We ran HSE06 on r²SCAN geometries on an O atom (bonded to 1 In, 1 Ga and 1 Zn; to 1 In, 1 Ga and 2 Zn without the defect; 2.05 Å from the defect) at an O vacancy (charge 0; the missing O was bonded to 2 In, 1 Ga and 1 Zn; nearest metals In at 1.9 Å, Zn at 2.0 Å, Ga at 2.0 Å, In at 2.1 Å and Zn at 3.3 Å) in a-InGaZnO4 (remark: such values missed their lab check; a learned potential made the glass) and found that its nuclear quadrupole coupling constant C_Q of ¹⁷O is 5.19 MHz.